We ran HSE06+D3 on BSeCl in Amm2 (+2% uniaxial strain along [010], other dimensions held) and found that its mean nearest-neighbor separation is 1.799 Å, its distance from selenium to the closest atom in its first coordination shell is 1.961 Å and its first-shell Se bond distance (max.) is 1.961 Å.